{"compound": "Ni2ScSbO6", "space_group": "R3", "system": "121Sb Mössbauer spectrum", "method": "r2SCAN", "Sb isomer shift δ (vs. InSb) [mm/s]": 7.52, "Sb Mössbauer quadrupole coupling constant e²qQ [mm/s]": -0.59, "EFG Vzz (Sb) [×10²¹ V/m²]": 1.34, "η of the EFG at Sb": 0.00}
{"compound": "Co6 La12 Sb1", "space_group": "Im-3, No. 204", "system": "121Sb Mössbauer effect", "method": "r2SCAN", "Sb isomer shift δ (vs. InSb) [mm/s]": 0.88, "Sb Mössbauer quadrupole coupling constant e²qQ [mm/s]": -0.04, "EFG Vzz (Sb) [×10²¹ V/m²]": 0.099, "η of the EFG at Sb": 0.35}